Calculations on a Si atom (bonded to 4 Si at 2.35 to 2.48 Å; 2.2 Å from the defect's centre; 7.6 Å into the Si from the interface) at a Si vacancy (charge -1; spin moment 1 μB; 8.8 Å into the Si from the interface) in a stack of model structure 3 for the SiO2-on-Si(001) system with PBEsol ΔSCF on HSE06 geometries (remark: atoms' shifts narrowly missed their lab check; one small model of the interface; the mean of any spin-split line; atoms move off their sites; the frozen core made Si's shifts 12% too large in test molecules) yield a core-level Si 2p binding-energy shift (relative to the mean line inside the Si without the defect) of -0.42 eV.